First-principles data

We ran r2SCAN on orthorhombic Cu3Hf [Pmmn] and found that its formation enthalpy is -0.14 eV/atom.
When orthorhombic CuGeO3 [Pmma] is calculated with HSE06, the formation enthalpy is -1.33 eV/atom.
When rhombohedral AuCoO2 [R-3m] is calculated with PBEsol, the formation enthalpy is -0.78 eV/atom.
We ran r2SCAN on orthorhombic Au4S3Tl2 [Pmmn] and found that its formation enthalpy is -0.31 eV/atom.
We ran r2SCAN on FeCo3Si8 [Pm-3m] and found that its formation enthalpy is -0.32 eV/atom.
We ran r2SCAN on hexagonal GeNNa [P6_3mc] and found that its formation enthalpy is -0.21 eV/atom.
We ran r2SCAN on monoclinic O6SbScSr2 [P2_1/c] and found that its formation enthalpy is -2.96 eV/atom.
When rhombohedral AsGe2Te2 [R3m] is calculated with rev-vdW-DF2, the formation enthalpy is -0.05 eV/atom.
We ran r2SCAN on orthorhombic ErGaO3 [Pnma] and found that its formation enthalpy is -3.05 eV/atom.
We ran HSE06 on monoclinic CdHg5S6 [C2] and found that its formation enthalpy is -0.31 eV/atom.
We ran r2SCAN on cubic HfLaN2 [Fd-3m] and found that its formation enthalpy is -1.73 eV/atom.
When hexagonal GaHf3Sb3Sc2 [P6_3/mcm] is calculated with r2SCAN+rVV10, the formation enthalpy is -0.75 eV/atom.
We ran r2SCAN on orthorhombic CdN4WZn2 [Pmn2_1] and found that its formation enthalpy is -0.32 eV/atom.
When tetragonal As16Si9Te4Zn10 [I-4] is calculated with r2SCANh, the formation enthalpy is -0.30 eV/atom.
When orthorhombic Ba3Ga2Ge2 [Immm] is calculated with r2SCAN, the formation enthalpy is -0.68 eV/atom.
When orthorhombic Ni2O9Sm2Sr2Tl [Fmm2] is calculated with r2SCAN, the formation enthalpy is -2.41 eV/atom.
When rhombohedral O6PbTaTlZr [R3m] is calculated with HSE06, the formation enthalpy is -2.39 eV/atom.
When tetragonal Re3W5 [P-4m2] is calculated with r2SCAN, the formation enthalpy is 0.04 eV/atom.
We ran r2SCAN+rVV10 on monoclinic AgCdCs4SbSn [Cm] and found that its formation enthalpy is -0.40 eV/atom.
We ran optB86b-vdW on trigonal OsPt2 [P-3m1] and found that its formation enthalpy is 0.09 eV/atom.
When orthorhombic Al9Lu2Rh3 [Cmcm] is calculated with r2SCAN, the formation enthalpy is -0.87 eV/atom.
We ran r2SCAN on tetragonal CaCuFTe [P4/nmm] and found that its formation enthalpy is -2.05 eV/atom.
We ran r2SCAN+rVV10 on triclinic ordered Ga2Te1.5Se1.5 [P1] and found that its formation enthalpy is -0.53 eV/atom.
When triclinic (PH4)Cl·3HF [P1] is calculated with r2SCAN+rVV10, the formation enthalpy is -0.98 eV/atom.
We ran vdW-DF3-opt2 on trigonal C3Cl2Nb4 [P-3m1] and found that its formation enthalpy is -0.91 eV/atom.
We ran r2SCAN+rVV10 on monoclinic GaInK2Sn4 [Cc] and found that its formation enthalpy is -0.27 eV/atom.
When rhombohedral C3Cd2Ti5 [R-3m] is calculated with PBEsol, the formation enthalpy is -0.68 eV/atom.
We ran HSE06 on orthorhombic Au3GdO6 [Pmmn] and found that its formation enthalpy is -0.93 eV/atom.
We ran r2SCAN+rVV10 on trigonal B2MgSi2 [P-3m1] and found that its formation enthalpy is -0.02 eV/atom.
When monoclinic CuGaHgTe3 [Cm] is calculated with r2SCAN, the formation enthalpy is -0.29 eV/atom.
We ran r2SCAN on orthorhombic N3NbTh2 [Immm] and found that its formation enthalpy is -1.55 eV/atom.
When triclinic MgMoO4 [P-1] is calculated with r2SCAN, the formation enthalpy is -2.47 eV/atom. Experiment gives MgMoO4 (C2/m) a formation enthalpy of -329.9 kcal/mol (298 K).